When Pb2Cu(BO3)2 in P21/c (at 300 K) is calculated with DFT (r2SCAN), the frequency below which phonons contribute 50% of κL is 33 1/cm and the frequency below which phonons contribute 90% of κL is 199 1/cm.
When AuS in C2/m (at 300 K) is calculated with r2SCAN+rVV10, the frequency below which phonons contribute 50% of κL is 51 1/cm and the frequency below which phonons contribute 90% of κL is 119 1/cm.
When SrTcO3 in Pnma, No. 62 (at 300 K) is calculated with DFT (r2SCAN), the frequency below which phonons contribute 50% of κL is 81 1/cm and the frequency below which phonons contribute 90% of κL is 382 1/cm.
When AlTi4N3 in P6_3/mmc, No. 194 (at 300 K) is calculated with DFT (r2SCAN), the frequency below which phonons contribute 50% of κL is 174 1/cm and the frequency below which phonons contribute 90% of κL is 263 1/cm.